Task: estimate the TPSSh result for OsHBr₆ (C2/m) (under an applied pressure of 2 GPa).
Answer: computed band gap Eg 0.89 eV

Task: estimate the rev-vdW-DF2 result for Y₂CN₂O₂ (P6₃/mmc).
Answer: computed band gap Eg 3.76 eV

Task: estimate the HISS result for Ti₃Ag (Pm3̄n) (under biaxial strain of -3% in the (001) plane).
Answer: computed band gap Eg 0.00 eV

Task: estimate the PET-OMat-S (machine-learned potential) result for Ba₂VS₂Se₂ (I4/mmm).
Answer: enthalpy of formation -1.50 eV per atom